{"compound": "hexaindium heptasulfide (In6S7)", "space_group": "#11", "system": "temperature: 900, bands: hse06, carriers: holes, doping: 19", "method": "AMSET without the carriers' screening of phonons (r2SCAN's bands fitted to HSE06's, with spin-orbit coupling)", "p-type Seebeck coefficient S (10¹⁹ cm⁻³, 900 K, AMSET) [uV/K]": 331, "peak thermoelectric power factor (PF) for holes calculated with AMSET at 900 K [μW/(cm K²)]": 1.6, "p-type PF_max (AMSET, best axis, 900 K) [μW/(cm K²)]": 2.8, "p-type power factor anisotropy at 900 K (AMSET, best-axis peak over worst-axis value at the same doping)": 8.6, "p-type zT_max at 900 K for an assumed κ_lat": 0.13}